First-principles data

When a zinc–yttrium defect pair (Zn_Al–Y_Al) in aluminium nitride (AlN) (charge 0, spin 1/2, about Cs symmetry, nucleus: N with 3 Al at 1.85 to 1.87 Å and 1 Zn at 1.97 Å, 3.08 Å from the atom with the most spin, mean of 2 alike) is calculated with r2SCAN on HSE06 geometries, the quadrupole coupling eQVzz/h of ¹⁴N is 1.04 MHz and the net spin on the atom (in its Voronoi cell) is 0.081 electrons.